DFT results

Task: estimate the hybrid DFT (HSE06) result for CoPtW2P4 in P-3m1 (on the lattice of CoNiW2P4).
Answer: density of states within about 0.2 eV of the Fermi energy 0.208 states/eV per atom

Task: estimate the DFT (PBEsol) result for Ga5N3Sb2 in #160.
Answer: density of states within about 0.2 eV of the Fermi energy 0.272 states/eV per atom